Calculated properties

Calculations on an isolated Ne⁰–In⁰ atom pair (lowest-lying state found, classical elastic scattering, repulsive part of the interaction, Ne initially at rest, vs. In lab kinetic energy) with scalar-relativistic r2SCAN (remark: not checked against measurements) yield a nuclear stopping cross section per target atom at a projectile energy of 669 eV of 588 eV Å², a nuclear stopping cross section per target atom at a projectile energy of 2007 eV of 1040 eV Å², a nuclear stopping cross section per target atom at a projectile energy of 6690 eV of 1690 eV Å² and a nuclear stopping cross section per target atom at a projectile energy of 20069 eV of 2380 eV Å².